At the r2SCAN+U level, zinc molybdenum oxide (Zn<sub>2</sub>Mo<sub>3</sub>O<sub>8</sub>) (P6<sub>3</sub>mc, No. 186) shows a 298 K rms displacement ⟨u_c²⟩^(1/2) of zinc atoms of 0.068 Å, an rms vibrational amplitude of zinc in a direction perpendicular to c at 298 K of 0.076 Å, a 298 K rms displacement ⟨u_c²⟩^(1/2) of molybdenum atoms of 0.059 Å, an rms vibrational amplitude of molybdenum in a direction perpendicular to c at 298 K of 0.053 Å, a 298 K rms displacement ⟨u_c²⟩^(1/2) of oxygen atoms of 0.073 Å and an rms vibrational amplitude of oxygen in a direction perpendicular to c at 298 K of 0.070 Å. According to r2SCAN meta-GGA, InGaO2 (R-3m) has a 298 K rms displacement ⟨u_c²⟩^(1/2) of indium atoms of 0.073 Å, an rms vibrational amplitude of indium in a direction perpendicular to c at 298 K of 0.085 Å, a 298 K rms displacement ⟨u_c²⟩^(1/2) of gallium atoms of 0.069 Å, an rms vibrational amplitude of gallium in a direction perpendicular to c at 298 K of 0.059 Å, a 298 K rms displacement ⟨u_c²⟩^(1/2) of oxygen atoms of 0.066 Å and an rms vibrational amplitude of oxygen in a direction perpendicular to c at 298 K of 0.069 Å. According to r2SCAN meta-GGA, Ca<sub>2</sub>Pt<sub>2</sub>Ga intermetallic (C2/c, No. 15) has a Ca a-axis RMS displacement at 298 K of 0.097 Å, a square root of the b-axis mean-square displacement of Ca at 298 K of 0.094 Å, a 298 K rms displacement ⟨u_c²⟩^(1/2) of calcium atoms of 0.101 Å, a Pt a-axis RMS displacement at 298 K of 0.082 Å, a square root of the b-axis mean-square displacement of Pt at 298 K of 0.087 Å and a 298 K rms displacement ⟨u_c²⟩^(1/2) of platinum atoms of 0.084 Å. According to r2SCAN+rVV10, zinc indium tin arsenide (ZnIn<sub>2</sub>SnAs<sub>4</sub>) (I-42m, No. 121) has a 298 K rms displacement ⟨u_c²⟩^(1/2) of zinc atoms of 0.116 Å, an rms vibrational amplitude of zinc in a direction perpendicular to c at 298 K of 0.116 Å, a 298 K rms displacement ⟨u_c²⟩^(1/2) of indium atoms of 0.108 Å, an rms vibrational amplitude of indium in a direction perpendicular to c at 298 K of 0.108 Å, a 298 K rms displacement ⟨u_c²⟩^(1/2) of tin atoms of 0.098 Å and an rms vibrational amplitude of tin in a direction perpendicular to c at 298 K of 0.099 Å.